Calculated properties

r2SCAN meta-GGA run on W3HfS8 (P-6m2), on the lattice of W3VS8 finished: density of states within about 0.4 eV of the Fermi level = 0.097 states/eV per atom
PBE+D3(BJ) run on Janus SnSSe finished: density = 5.292 g/cm³, mean distance to the nearest neighbour = 2.643 Å, lattice constant a = 3.754 Å, lattice constant c = 5.909 Å, shortest distance from Sn to another atom = 2.615 Å
GGA-PBE run on BaCrSb2 (I4/mmm), at 4 GPa finished: volume = 28 Å³/atom
GGA-PBEsol run on cadmium zinc tin oxide CdZnSn2O6 (R3, #146) finished: electron effective mass = 0.17 m_e
GGA-PBEsol run on beta-manganese dioxide (P42/mnm, #136), (001) plane strained biaxially by -1.2% finished: density of states at the Fermi level = 0.224 states/eV per atom, energy relative to the unstrained cell = 3.681 meV/atom, mean in-plane stress, positive in tension = -5.579 GPa
CHGNet 0.3.0 (machine-learned potential) run on SnSiO4 (Cmmm, #65), +0.8% axial strain in the [100] direction finished: volume = 10 Å³/atom
GGA-PBEsol run on rocksalt aluminum nitride, strained +2.4% in shear between [001] and [110] (remark: doubtful: differences from other cells or methods may come from unequal k-meshes, smearings or other settings) finished: static dielectric constant = 18 [observed: AlN (phase not stated): static permittivity = 9 (gate dielectric)]
GGA-PBE run on Ni3PtGe2Si2 (P4mm, #99), (001) plane strained biaxially by -1% finished: strain normal to the (001) plane = 0.800 %
revPBE+U run on KEuPd5Ag5 (Cmm2) finished: largest spin moment on one atom = 6.930 μB
GGA-PBE run on Cu-Au compound CuAu (Pm-3m, #221) (remark: doubtful: it includes the strain energy of another functional's geometry) finished: formation energy = 0.0 eV/atom [observed: CuAu (phase not stated): formation enthalpy = -4.46 kcal/mol (298.15 K)]
PET-OMAD-S (machine-learned potential) run on YH2Cl (P6/mmm, #191) finished: formation energy = -1.1 eV/atom
GGA-PBE run on gallium yttrium nitride GaYN2 (P3m1, #156) finished: lowest optical phonon at the zone centre (negative if imaginary) = 138.6 cm⁻¹
DFT-LDA run on Sn4S5Se3 (R3m, #160), (0001) plane strained biaxially by +0.8% finished: strain normal to the (0001) plane = -0.374 %
GGA-PBE run on strontium titanium ruthenium oxide Sr2TiRuO6 (I4/m, #87), (001) plane strained biaxially by +0.8% finished: lattice constant a = 5.617 Å, lattice constant c = 7.875 Å, density = 5.616 g/cm³, mean distance to the nearest neighbour = 2.117 Å, shortest distance from Ti to its first shell of neighbours = 1.955 Å, longest distance from Ti to its first shell of neighbours = 1.982 Å
GGA-PBEsol run on hafnium niobium nitride HfNb7N8 (Pmmm, #47) finished: density of states within about 0.4 eV of the Fermi level = 0.452 states/eV per atom
RPBE run on rocksalt thallium chloride (remark: doubtful: it includes the strain energy of another functional's geometry) finished: energy relative to the CsCl type structure = -92.51 meV/atom
GGA-PBE run on PbSi4C5 (R3m), -2.4% biaxial strain in the (0001) plane finished: volume = 11 Å³/atom
HSE06@PBE run on GeSb2Te4, sheet, +1.5% biaxial strain in its plane finished: calculated smallest direct gap = 0.849 eV
MACE-MPA-0+D3(BJ) (machine-learned potential) run on indium gallium sulfide InGaS2 (R3m, #160), (0001) plane strained biaxially by -1% finished: energy relative to the unstrained cell = 1.727 meV/atom, mean in-plane stress, positive in tension = -1.186 GPa
DFT-LDA run on hafnium zirconium silicide HfZrSi2 (P21/m, #11), +1% (001) biaxial strain, out-of-plane dimension fixed finished: calculated band gap = 0.0 eV
GGA-PBEsol run on copper strontium hydride CuSrH3 (Pm-3m, #221) (remark: without LO-TO splitting) finished: highest zone-center phonon = 1031 cm-1
r2SCAN meta-GGA run on yttrium lutetium ruthenium carbide YLuRu6C4 (P6/mmm, #191), (0001) plane strained biaxially by +0.75% finished: lattice constant a = 5.489 Å, lattice constant c = 5.785 Å, density = 10.10 g/cm³, mean distance to the nearest neighbour = 2.266 Å, shortest distance from Ru to its first shell of neighbours = 2.138 Å, longest distance from Ru to its first shell of neighbours = 2.153 Å
PET-OMat-S (machine-learned potential) run on GaScB2N4 (P-42m, #111) finished: elastic constant C44 = 13.56 GPa, Poisson's ratio (Hill average) = 0.396, longitudinal speed of sound in a polycrystal = 8.027 km/s, transverse speed of sound in a polycrystal = 3.337 km/s, elastic Debye temperature = 537.3 K
PET-MAD-S 1.6+D3(BJ) (machine-learned potential) run on Ga5P3As2 (R3m), -1.2% biaxial strain in the (0001) plane finished: energy relative to the unstrained cell = 3.378 meV/atom, mean in-plane stress, positive in tension = -2.183 GPa
DFT-LDA run on NiO (nickel oxide) (P4/nmm, #129) finished: density of states within about 0.4 eV of the Fermi level = 0.857 states/eV per atom
rev-vdW-DF2 run on hafnium titanium sulfide HfTiS4 (P-3m1, #164), (0001) plane strained biaxially by +1% finished: lowest optical phonon at the zone centre (negative if imaginary) = 29.56 cm⁻¹
GGA-PBEsol run on Sb2GaAs3 (P3m1) finished: formation energy = 0.1 eV/atom
PBEsol+D3(BJ) run on tin copper bismuth telluride SnCuBi4Te8, free-standing 2D crystal finished: density of states within about 0.2 eV of the Fermi level = 0.336 states/eV per atom
DFT-LDA run on molybdenum vanadium telluride Mo3VTe8 (P-6m2, #187) finished: largest spin moment on one atom = 0.800 μB
GGA-PBEsol run on BaSrTi2O6 (Amm2), +3% biaxial strain in the (001) plane, other dimensions held finished: energy relative to the unstrained cell = 24.24 meV/atom, mean in-plane stress, positive in tension = 10.05 GPa
r2SCAN meta-GGA run on tungsten molybdenum nitride WMo3N4 (P3m1, #156) finished: density of states within about 0.4 eV of the Fermi level = 0.353 states/eV per atom
DFT-LDA run on RbAlO2 (rubidium aluminate) (Fd-3m, #227) finished: electron effective mass = 0.38 m_e